| formula | symmetry | theory | theoretical maximum solar cell efficiency for a film 30 nm thick [%] | calculated offset of the absorption edge above Eg [eV] | birefringence Δn at 589 nm | real part of the complex refractive index at 589 nm |
|---|---|---|---|---|---|---|
| lithium vanadium disulfide | P6_3/mmc, #194 | an independent-particle absorption spectrum (r²SCAN+rVV10, shifted to HSE06's gap) | 21.4 | 0.05 | 1.277 | 3.52 |